First-principles data

CrV₃B₄(001) slab in #38; PET-MAD (on structures that it relaxed, not DFT); Ea(H₂O(g) dissociative adsorption, MLIP//MLIP) 0.00 eV; ΔE‡(H₂O* dissociation, MLIP//MLIP) 0.29 eV
Ta₃TiB₄(001) slab in #38; PET-MAD (on structures that it relaxed, not DFT); Ea(H₂O(g) dissociative adsorption, MLIP//MLIP) 0.00 eV; ΔE‡(H₂O* dissociation, MLIP//MLIP) 0.36 eV
VCr3B4 in Cm, (110) surface; PET-MAD (on structures that it relaxed, not DFT); Ea(H₂O(g) dissociative adsorption, MLIP//MLIP) 0.05 eV; ΔE‡(H₂O* dissociation, MLIP//MLIP) 0.86 eV
MgCuP in Pnma, (210) surface; PET-MAD (on structures that it relaxed, not DFT); Ea(H₂O(g) dissociative adsorption, MLIP//MLIP) 0.00 eV; ΔE‡(H₂O* dissociation, MLIP//MLIP) 0.53 eV